DFT results

Q: What does r2SCAN give for Si2Sn3 (Cm, No. 8) ((001)-plane biaxial strain: -2%)?
A: The strain energy is 8.669 meV atom⁻¹ and the mean in-plane stress σ∥ (positive = tensile) is -2.474 GPa.

Q: What does MACE-MPA-0 (machine-learned potential) give for GeH2HgO4 (Pmc21, No. 26)?
A: The cell volume per atom is 10.3 Å^3/atom.

Q: What does HSE06@PBE give for gamma-trisilicon tetranitride?
A: The calculated VBM–CBM gap is 4.67 eV.
Experimentally, it has a band gap of 4.8 eV (c (cubic)).

Q: What does PET-OMAD-S (machine-learned potential) give for wurtzite aluminium antimonide?
A: The formation energy from the elements is -0.11 eV/atom.
In the lab, AlSb (F-43m) shows a formation enthalpy of -50.2 kJ/mol, or -0.26 eV/atom.